hydroxylated monoclinic HfO2(001), with 7.6 bridging OH per nm², surface O atom (bonded to H and 2 Hf, and to Hf of the adsorbate; 0.2 Å above the adsorbate-free surface's top heavy atom) beside intact adsorbed HfCp(NMe2)3, coverage 0.95 per nm² by r2SCAN+rVV10 (remark: partly dissociated, with a bond stretched by over 18%; at best metastable, as a reacted form is lower) -> r(O-H) 0.97 angstrom, shortest O-Hf bond distance 2.26 angstrom, longest O–Hf bond 2.30 angstrom, length of the O-Hf bond to the adsorbed species 2.41 angstrom
bare (100)-oriented germanium surface with asymmetric dimers in a primitive (2×2) pattern, O atom (bonded to H and C) of intact adsorbed CF3COOH, coverage 0.78 per nm² by r2SCAN+rVV10 -> r(O-H) 0.97 angstrom, r(O-C) 1.40 angstrom, height relative to the topmost heavy atom of the surface before adsorption 1.7 angstrom
OH/H-terminated AlN(101̄0) (one OH on each top-layer Al, one H on each top-layer N), surface O atom (bonded to H and Al, and to Mo of the adsorbate; donating an H bond to O; level with the adsorbate-free surface's top heavy atom; one of 2 alike) beside intact adsorbed MoO2Cl2, coverage 1.08 per nm² by r2SCAN+rVV10 (remark: the surface is metastable, as it has a lower form) -> r(O-H) 0.98 angstrom, r(O-Al) 1.76 angstrom, length of the O-Mo bond to the adsorbed species 2.32 angstrom, H···O distance as donor D in D–H···O 2.02 angstrom
ZrO₂(1̄11) (monoclinic, hydroxylated, bridging OH at 4.5 nm⁻²), O atom (in C3H9NOZr; bonded to H and Zr, and to Zr of the surface) of the adsorbed product of the step (O)2Zr(NEtMe)2* + H2O → (O)2Zr(NEtMe)(OH)* + HNEtMe (earlier: Zr(NEtMe)4 binds at O-H and loses NEtMe as HNEtMe, then the grafted group loses NEtMe as HNEtMe to another O-H), coverage 0.75 per nm² by r2SCAN+rVV10 (remark: the product may have lower forms) -> r(O-H) 0.96 angstrom, r(O-Zr) 2.26 angstrom, O–Zr bond length to the surface 2.21 angstrom, height relative to the topmost heavy atom of the surface before adsorption 0.9 angstrom
silanol-terminated SiO₂ (α-cristobalite, (101) face) with 4.9 single ≡Si–OH sites per nm², surface O atom (bonded to H and Si, and to Co of the adsorbate; donating an H bond to O; 0.3 Å below the adsorbate-free surface's top heavy atom) beside the adsorbed product of the step Co(CO)3(NO) → Co(CO)2(NO)* + CO, coverage 0.61 per nm² by r2SCAN+rVV10 (remark: the product may have lower forms) -> r(O-H) 0.97 angstrom, r(O-Si) 1.65 angstrom, length of the O-Co bond to the adsorbed species 2.09 angstrom, H···O distance as donor D in D–H···O 2.27 angstrom
zinc-blende AlAs (space group F-43m), O on As's site next to interstitial H, charge +2, Cs symmetry by DFT (r2SCAN) -> O-H bond distance at the defect in the 64-site cell with one k-point 0.979 angstrom, total spin magnetic moment 0 Bohr magnetons
amorphous InGaZnO4 with 6.9 OH per nm², surface O atom (bonded to H and Ga, and to In of the adsorbate; donating an H bond to O; 1.5 Å below the adsorbate-free surface's top heavy atom) beside intact adsorbed In(NMe2)3, coverage 0.86 per nm² by r2SCAN+rVV10 (remark: one small patch, and a learned potential made the glass; the surface is metastable, as it has a lower form) -> r(O-H) 0.98 angstrom, r(O-Ga) 2.02 angstrom, length of the O-In bond to the adsorbed species 2.09 angstrom, H···O distance as donor D in D–H···O 1.96 angstrom